[r²SCAN+rVV10] Sn2AgCoSc2 [Pmc21]: density = 6.92 g/cm³, formation energy with respect to competing phases = 61 meV per atom, cohesive energy (E_coh) = 4.37 eV/atom, DOS(E_F) = 0.45 per eV per atom
[r2SCAN] Rh2CeGeSi [I4mm]: density = 8.46 g/cm³, formation energy with respect to competing phases = -5 meV per atom, cohesive energy (E_coh) = 5.71 eV/atom, DOS(E_F) = 0.65 per eV per atom